Computed values

[PET-OMAD-S (machine-learned potential)] HfZr3C4 (Pm-3m): transverse speed of sound in a polycrystal = 4.169 km/s, elastic Debye temperature = 591.3 K
[DFT (r2SCAN)] Ag2AlBTeSe3 (P1): transverse speed of sound in a polycrystal = 1.847 km/s, elastic Debye temperature = 217.0 K
[DFT (PBEsol)] IrSbP (P21/c): transverse speed of sound in a polycrystal = 3.156 km/s, elastic Debye temperature = 395.1 K
[DFT (PBEsol)] KLaIn2I5Cl (P1): transverse speed of sound in a polycrystal = 0.766 km/s, elastic Debye temperature = 73.07 K
[DFT (PBEsol)] Ca4SeS5 (Cm): transverse speed of sound in a polycrystal = 2.381 km/s, elastic Debye temperature = 284.4 K
[DFT (PBEsol)] KNa2SbSe3S (Cm): transverse speed of sound in a polycrystal = 1.676 km/s, elastic Debye temperature = 184.7 K
[DFT (PBEsol)] MgCdO2 (R3m): transverse speed of sound in a polycrystal = 2.380 km/s, elastic Debye temperature = 332.0 K
[DFT (LDA)] AlRhF6 (R-3): transverse speed of sound in a polycrystal = 3.204 km/s, elastic Debye temperature = 480.6 K
[hybrid DFT (HSE06)] PbSn2ZnS4 (Cm): transverse speed of sound in a polycrystal = 1.680 km/s, elastic Debye temperature = 188.3 K
[DFT (PBEsol)] Pb6Se4S (C2): transverse speed of sound in a polycrystal = 1.409 km/s, elastic Debye temperature = 153.0 K
[MACE-MPA-0 (machine-learned potential)] ZrFe4Co (R3m): transverse speed of sound in a polycrystal = 2.909 km/s, elastic Debye temperature = 408.4 K
[DFT (PBEsol)] titanium orthosilicate (TiSiO4) (Cmmm): transverse speed of sound in a polycrystal = 5.930 km/s, elastic Debye temperature = 939.2 K
[DFT (PBEsol)] Mg2BC2 (I4/mmm): transverse speed of sound in a polycrystal = 4.356 km/s, elastic Debye temperature = 644.1 K
[MACE-MPA-0 (machine-learned potential)] LaYNb4Ru6 (I4/mmm): transverse speed of sound in a polycrystal = 2.236 km/s, elastic Debye temperature = 286.3 K
[DFT (LDA)] AuGaS2 (Cc): transverse speed of sound in a polycrystal = 1.719 km/s, elastic Debye temperature = 210.3 K
[SevenNet-0 (machine-learned potential)] MgBeSnPbP2As2 (P1): transverse speed of sound in a polycrystal = 1.605 km/s, elastic Debye temperature = 184.4 K
[DFT (r2SCAN)] Sc2Mn3Ir (R-3m) (remark: doubtful: it relaxed to a cell whose proportions differ from the given one's by over 8%): transverse speed of sound in a polycrystal = 2.671 km/s, elastic Debye temperature = 346.4 K
[PET-OMat-S (machine-learned potential)] MgZnCdSeTe2 (C2): transverse speed of sound in a polycrystal = 1.870 km/s, elastic Debye temperature = 198.5 K
[DFT (PBEsol)] InAlTe3 (P21/m): transverse speed of sound in a polycrystal = 1.155 km/s, elastic Debye temperature = 118.2 K
[PET-OMat-S (machine-learned potential)] Cu2GaAlSe2S2 (P1): transverse speed of sound in a polycrystal = 2.642 km/s, elastic Debye temperature = 320.9 K
[DFT (PBEsol)] Tl2Ti2O7 (C2/m): transverse speed of sound in a polycrystal = 2.177 km/s, elastic Debye temperature = 299.6 K
[HISS+SOC] BaW2S6 (C2/m): transverse speed of sound in a polycrystal = 1.937 km/s, elastic Debye temperature = 221.5 K
[DFT (PBEsol)] Mg3Hf2ZrIr3In3 (Imm2): transverse speed of sound in a polycrystal = 2.140 km/s, elastic Debye temperature = 275.6 K
[DFT (PBEsol)] Li2CaThTe4 (P2/m): transverse speed of sound in a polycrystal = 1.761 km/s, elastic Debye temperature = 190.2 K
[PET-OMat-S (machine-learned potential)] MnCr3Al2B4 (Cm): transverse speed of sound in a polycrystal = 5.059 km/s, elastic Debye temperature = 792.7 K
[DFT (PBEsol)] Li2MgBr2Cl2 (Cmmm): transverse speed of sound in a polycrystal = 2.115 km/s, elastic Debye temperature = 254.5 K
[PET-OMat-S (machine-learned potential)] Ta2TiFe3Co3Si3 (Imm2): transverse speed of sound in a polycrystal = 3.557 km/s, elastic Debye temperature = 509.9 K
[PET-MAD-S 1.6 (machine-learned potential)] Cu2GaBTe3Se (P1): transverse speed of sound in a polycrystal = 2.320 km/s, elastic Debye temperature = 270.0 K
[DFT (PBEsol)] Li2YInSeS3 (Pm): transverse speed of sound in a polycrystal = 2.709 km/s, elastic Debye temperature = 331.6 K
[GAM] KAg2Cl3 (Immm): transverse speed of sound in a polycrystal = 1.323 km/s, elastic Debye temperature = 146.5 K
[MACE-MPA-0 (machine-learned potential)] Al4PAsSb2 (Cm): transverse speed of sound in a polycrystal = 2.785 km/s, elastic Debye temperature = 314.8 K
[PET-OMAD-S (machine-learned potential)] Zr4Si4SeS3 (I4mm): transverse speed of sound in a polycrystal = 3.878 km/s, elastic Debye temperature = 498.6 K